Simulation summary

Task: estimate the r2SCAN with HSE06 band edges result for a Mg dopant on a Cu site (MgCu) in silver copper aluminum sulfide (AgCuAl2S4) (space group #121) (remark: further charges may be stable).
Answer: (+/-) transition level above the valence band 2.45 eV and (+/-) transition level below the conduction band 0.12 eV